compound	symmetry	system	method	result
Pd2PtAl6	P3m1, No. 156	-	r²SCAN	magnetic moment 0.00 μB per atom
Cu4CdZnGe2O8	P2/c, No. 13	-	r²SCAN	bulk modulus 150 GPa
La7SnTa7MoO32 (110)	P1, No. 1	-	r²SCAN	surface energy 0.99 J/m²
Rh2InAl	Fm-3m	-	r2SCAN+rVV10	volume 14.8 Å³ per atom
Cs2Ag	P42/mnm, No. 136	-	r²SCAN	shear modulus 2 GPa; Young's modulus 4 GPa
Zn3H2O2	P-4m2, No. 115	-	r²SCAN	magnetic moment 0.00 μB per atom
Ba3B2N4	P212121	-	r²SCAN	shear modulus 23 GPa; Young's modulus 61 GPa
V3WRe5Al (118)	I4/mmm, No. 139	-	r²SCAN	surface energy 3.50 J/m²
ZnV2O6	Pbcn	(010) surface	r²SCAN	adsorption energy of H on an anion -0.67 eV
Ti2CrC3 (10-12)	P63/mmc, No. 194	-	r²SCAN	work function 4.83 eV
Al3BO6	Pnma, No. 62	-	r2SCAN+rVV10	volume 8.2 Å³ per atom
GeSb2O7	C2/c, No. 15	-	r²SCAN	bulk modulus 170 GPa
MnPdHg	I4mm, No. 107	-	r²SCAN	formation energy -0.27 eV per atom
V7SiO20	P-1, No. 2	-	r2SCAN+U	volume 14.6 Å³ per atom
Ti4Mo2Tc3	P-3m1	-	r²SCAN	bulk modulus 208 GPa
4H-tin(IV) sulfide	-	-	HSE06+D3	magnetic moment 0.00 μB per atom
scandium carbodiimide (Sc2(CN2)3)	P63/mcm, No. 193	-	r²SCAN	formation energy -0.83 eV per atom
NdAcON	P4/mmm	(110) surface	r²SCAN	surface energy 0.75 J/m²
RhSbP	P21/c, No. 14	-	HSE06	calculated band gap 0.75 eV
Sr2Cu2CdTiS6	P21/c, No. 14	-	r²SCAN	formation energy -1.38 eV per atom
SrLa22ThOTe47	P1	-	r²SCAN	density 6.63 g/cm³; energy above competing phases 47 meV/atom; cohesive energy 4.45 eV/atom
Sc5Ge2S3	I4/mmm	-	r²SCAN	density 4.05 g/cm³; energy above competing phases 24 meV/atom; cohesive energy 5.33 eV/atom; states at Fermi level 0.30 per eV per atom
ZrCoGe (210)	Pnma, No. 62	-	r²SCAN	surface energy 1.88 J/m²
RbBa2Sr2Ca2H5S4	Ccce, No. 68	-	HSE06	calculated band gap 3.25 eV